{"formula": "Ga6AlAs4Sb3", "sg": "P1", "case": "tin dopant on an arsenic site (site 2 of 4), 1-in-8 replacement", "xc": "r2SCAN", "a [angstrom]": 4.146, "b [angstrom]": 7.233, "cell length c [angstrom]": 12.59, "⟨d_NN⟩ (dopant site, 4-fold coordination) [angstrom]": 2.601, "change in average atomic volume [%]": 1.728}
{"formula": "Ca2Ir2Al3", "sg": "C2/m", "case": "neutral iridium antisite on the aluminum site (next to 3 Al and 3 Ir), supercell of 28 atoms", "xc": "optB88-vdW", "D(E) averaged from about 0.4 eV below to about 0.4 eV above E_F [states/eV per atom]": 0.517}
{"formula": "Pt2GeSn", "sg": "Pmmn", "case": "(100) surface plane, film thickness 11.9 Å", "xc": "PBEsol", "remark": "doubtful", "D(E) averaged from about 0.2 eV below to about 0.2 eV above E_F [states/eV per atom]": 0.360}
{"formula": "Fe5Ge3", "sg": "Im-3m", "xc": "TM", "net spin moment [μB per atom]": 0.50, "measured": "Fe5Ge3 (B8_2, P63/mmc): saturation moment per atom 1 μB (0 K)"}